When FePt2Ni2 (space group #160) is calculated with DFT-r2SCAN, the density of states N(E) averaged over approximately E_F ± 0.2 eV is 0.819 states/eV per atom, the degree of spin polarisation around E_F is -59.15 % and the largest local magnetic moment (spin contribution) is 3.145 μB.
We ran r2SCAN+SOC on a SrHfPt(100) slab (space group #129) (film thickness 4.7 Å) and found that its density of states N(E) averaged over approximately E_F ± 0.2 eV is 0.659 states/eV per atom.
When a Co4ZnGa3(10-10) slab (space group #166) (film thickness 5.8 Å) is calculated with DFT-PBEsol, the density of states N(E) averaged over approximately E_F ± 0.2 eV is 1.069 states/eV per atom, the degree of spin polarisation around E_F is -58.58 % and the largest local magnetic moment (spin contribution) is 0.916 μB.
We ran optB88-vdW on a NbPtGe(001) slab (space group #62) (film thickness 15.0 Å) and found that its density of states N(E) averaged over approximately E_F ± 0.2 eV is 0.636 states/eV per atom.
When the (11-20) surface of SrCaAu2Sn2 (space group P-3m1) (7.2 Å film) is calculated with DFT-PBEsol, the density of states N(E) averaged over approximately E_F ± 0.2 eV is 0.556 states/eV per atom.
We ran HISS on a Ca5Pd4Ag(101) slab (space group #123) (film thickness 6.9 Å) (remark: doubtful) and found that its density of states N(E) averaged over approximately E_F ± 0.2 eV is 0.425 states/eV per atom.
We ran DFT (LDA) on an In2Te(100) slab (space group #63) (film thickness 6.5 Å) and found that its density of states N(E) averaged over approximately E_F ± 0.2 eV is 0.370 states/eV per atom.
We ran DFT-PBEsol on AuAg4 (space group #166) and found that its density of states N(E) averaged over approximately E_F ± 0.2 eV is 0.261 states/eV per atom, its G_Hill is 35.90 GPa, its isotropic Young's modulus in the Voigt–Reuss–Hill (VRH) scheme is 98.66 GPa, its single-crystal elastic constant C11 is 199.0 GPa, its single-crystal elastic constant C12 is 107.8 GPa and its single-crystal elastic constant C13 is 91.39 GPa.